GGA-PBE gives MgSnO3 (I4/mcm) an E_f of -1.74 eV/atom.
PET-OMat-S (machine-learned potential) predicts that MnTiP2 (P-3m1) has an E_f of -0.85 eV/atom.
GGA-PBE gives δ-Pd2Al3 (P-3m1) (remark: doubtful: it includes the strain energy of another functional's geometry) an E_f of -0.76 eV/atom.
DFT-LDA predicts that cubic PbHfO3 (Pm-3m) (started as Pmmm) has an E_f of -2.89 eV/atom.
When AgBiS2 (phase not stated) is measured, the formation enthalpy is -0.3073 eV/atom (298 K, EMF). PET-OMat-S (machine-learned potential) predicts that AgBiS2 (Amm2) has an E_f of -0.14 eV/atom.
GGA-PBEsol gives Cd6S2Se3Te (P3m1) an E_f of -0.53 eV/atom.
BLYP predicts that La3Pt2 (R-3) has an E_f of -1.09 eV/atom.
PET-MAD-S 1.6 (machine-learned potential) predicts that MgSiAs2 (Pna2_1) has an E_f of -0.41 eV/atom.
GGA-PBE predicts that ZnCuSi (P-62m) has an E_f of 0.16 eV/atom.
When SrHfO3 (monoclinic) is measured, the formation enthalpy is -1783.6 kJ/mol (298 K). MACE-MPA-0+D3(BJ) (machine-learned potential) gives cubic SrHfO3 an E_f of -3.61 eV/atom.
vdW-DF gives Sc3YIn2Ga3N9 (P31m) (remark: doubtful: it includes the strain energy of another functional's geometry) an E_f of -0.87 eV/atom.
GGA-PBEsol gives Ga2PAs (P3m1) (P3m1 order with 33% unlike pairs) an E_f of -0.35 eV/atom.
r2SCAN+rVV10 predicts that PtNi3Ge4 (Pm) (remark: doubtful: it includes the strain energy of another functional's geometry) has an E_f of -0.33 eV/atom.
r2SCAN meta-GGA gives YSc4N5 (C2/m) an E_f of -2.14 eV/atom.
DFT-LDA predicts that InGaSeTe (P3m1) (remark: doubtful: it includes the strain energy of another functional's geometry) has an E_f of -0.35 eV/atom.
GGA-PBEsol gives LaPd2Si (R-3m) an E_f of -0.84 eV/atom.
PBE+D3(BJ) gives Bi3SbSe3Te3 (R3m) an E_f of -0.29 eV/atom.
r2SCAN+rVV10 predicts that GaBSb2 (P-6m2) has an E_f of 0.84 eV/atom.
GGA-PBE predicts that GaAlPSb (P3m1) has an E_f of -0.29 eV/atom.
PET-MAD-S 1.6 (machine-learned potential) predicts that Zr4WSi5 (R-3m) has an E_f of -0.49 eV/atom.
SevenNet-l3i5 (machine-learned potential) predicts that AlSiGeNbO8 (I-4m2) has an E_f of -2.28 eV/atom.
GGA-PBEsol gives Au2BiSbSe4 (Cc) (remark: doubtful: it includes the strain energy of another functional's geometry) an E_f of -0.08 eV/atom.
BLYP predicts that BaCd2PAs (P4mm) (remark: doubtful: it includes the strain energy of another functional's geometry) has an E_f of -0.61 eV/atom.
PET-OMat-S (machine-learned potential) gives CdGa2Se4 (P1) an E_f of -0.59 eV/atom.